First-principles data

compound & method & remark & result \\
\hline
CH2CHCHCH2(a) → CH2CHCCH2(a) + H(a) on the Ru(10-15) facet & RPBE//rev-vdW-DF2 & - & activation energy (Ea) relative to the adsorbed reactant state 1.23 eV; transition-state energy referenced to the vapor-phase reactant -0.80 eV \\
the reaction COOH* → COH* + O* on Mo(111) & rev-vdW-DF2 & this method missed its lab check & activation energy (Ea) relative to the adsorbed reactant state 0.89 eV \\
elementary step CF3CO* + * → CF3* + CO* on Rh(111) & optB88-vdW//rev-vdW-DF2 & the same calculation in rev-vdW-DF2 missed its lab check & activation energy (Ea) relative to the adsorbed reactant state 1.40 eV \\
CNH(a) → CN(a) + H(a) on the Ir(111) facet & r2SCAN+rVV10//rev-vdW-DF2 & the same calculation in rev-vdW-DF2 missed its lab check & activation energy (Ea) relative to the adsorbed reactant state 1.27 eV \\
SiI4* → SiI3* + I* on Ni/Si-terminated NiSi(111) & RPBE//rev-vdW-DF2 & the saddle is mainly another motion than the bond's breaking; the reactant is unbound in this method, so this means little & activation energy (Ea) relative to the adsorbed reactant state 0.07 eV \\